Within r²SCAN, FrNa₂Bi (space group Pmmn, #59) is found to have a band gap Eg neglecting spin-orbit coupling (r2SCAN) of 0.20 eV.
AuCl (space group I4₁/amd, #141) was studied in r²SCAN, where its band gap Eg neglecting spin-orbit coupling (r2SCAN) equals 1.78 eV.
Within r²SCAN, AgHg2GaTe4 (space group I-42m) is found to have a band gap Eg neglecting spin-orbit coupling (r2SCAN) of 0.19 eV.
CaAl₂SiO₆ (space group C2, #5) was studied in r²SCAN, where its band gap Eg neglecting spin-orbit coupling (r2SCAN) equals 5.50 eV.
Within r²SCAN, La₂(CN₂)NCl (space group Cmmm, #65) is found to have a band gap Eg neglecting spin-orbit coupling (r2SCAN) of 2.11 eV.
NaCa2YBr8 (space group P2/m) was studied in r²SCAN, where its band gap Eg neglecting spin-orbit coupling (r2SCAN) equals 4.44 eV.
Within r²SCAN, Ba2CuO2F (space group R-3m) is found to have a band gap Eg neglecting spin-orbit coupling (r2SCAN) of 2.54 eV.
CaCuScTe3 (space group Pnma) was studied in r²SCAN, where its band gap Eg neglecting spin-orbit coupling (r2SCAN) equals 0.52 eV.
FrRbBr₂ (space group R3̄m, #166) was studied in r²SCAN, where its band gap Eg neglecting spin-orbit coupling (r2SCAN) equals 4.66 eV.
La₃PdGa₅O₁₄ (space group P321, #150) was studied in r²SCAN, where its band gap Eg neglecting spin-orbit coupling (r2SCAN) equals 2.27 eV.
Cu2O (space group Cmcm) was studied in r²SCAN, where its band gap Eg neglecting spin-orbit coupling (r2SCAN) equals 0.72 eV. As measured, Cu2O (phase not stated) has a band gap of 2.1 eV (298 K, from conductivity slope or optical absorption edge, not stated which).
ordered ZrSe₁.₅S₁.₅ (space group Pm, #6) was studied in r²SCAN, where its band gap Eg neglecting spin-orbit coupling (r2SCAN) equals 0.89 eV.
palmierite-type Ba₃V₂O₈ was studied in r²SCAN, where its band gap Eg neglecting spin-orbit coupling (r2SCAN) equals 4.19 eV. As measured, it has an optical gap of 4.0 eV (rhombohedral, fundamental absorption boundary, optical absorption).
Within r²SCAN, Na2TlNbS4 (space group Fmm2) is found to have a band gap Eg neglecting spin-orbit coupling (r2SCAN) of 2.16 eV.
Within r²SCAN, C₁₀H₈FeN₄O₂ (space group P1̄, #2) is found to have a band gap Eg neglecting spin-orbit coupling (r2SCAN) of 1.45 eV.
Within r²SCAN, Tl₂Sr(SeO₃)₂ (space group C2/m, #12) is found to have a band gap Eg neglecting spin-orbit coupling (r2SCAN) of 2.71 eV.
Within r²SCAN, Ca₂ZnSb₂ (space group P2₁/c, #14) is found to have a band gap Eg neglecting spin-orbit coupling (r2SCAN) of 0.60 eV.
CdS₂O₇ (space group P2₁/c, #14) was studied in r²SCAN, where its band gap Eg neglecting spin-orbit coupling (r2SCAN) equals 5.05 eV.
Within r²SCAN, Na₂Y₂SnS₆ (space group C2/m, #12) is found to have a band gap Eg neglecting spin-orbit coupling (r2SCAN) of 1.78 eV.
Ba₄SiAs₄ (space group P4₂/nmc, #137) was studied in r²SCAN, where its band gap Eg neglecting spin-orbit coupling (r2SCAN) equals 0.55 eV.
Within r²SCAN, Hg₃GeSe₂F₆ (space group P3̄m1, #164) is found to have a band gap Eg neglecting spin-orbit coupling (r2SCAN) of 3.11 eV.
Within r²SCAN, Sc(SeH)Se (space group Pmn2₁, #31) is found to have a band gap Eg neglecting spin-orbit coupling (r2SCAN) of 1.08 eV.
Within r²SCAN, C₁₇H₁₅NO₄S (space group P1̄, #2) is found to have a band gap Eg neglecting spin-orbit coupling (r2SCAN) of 2.85 eV.
La(OH)Se (space group P2₁/m, #11) was studied in r²SCAN, where its band gap Eg neglecting spin-orbit coupling (r2SCAN) equals 2.80 eV.